First-principles data

Q: What does rev-vdW-DF2//r2SCAN+rVV10 give for the reaction O-H* + HfCl4 → O-HfCl3* + HCl at a full inhibitor layer of dichlorodimethylsilane (bound by SiMe2Cl2 + H* → SiC2H6Cl* + HCl; 2.8 per nm²), less one molecule per cell, on amorphous SiO2 with 4.1 OH/nm² (1.45 nm² cell) (remark: not checked against measurements; one patch of a glass that a learned potential made; the slab has a lower form)?
A: The transition-state energy (relative to the separated reactants) is -0.02 eV, the activation barrier (from the adsorbed state) is 0.65 eV, the shift of the transition-state energy by the inhibitor (inhibited less uninhibited surface, each at its best site) is 0.44 eV, the reaction energy (from the separated reactants to the adsorbed products) is -0.17 eV and the reaction energy (from the separated reactants to the separated products) is -0.11 eV.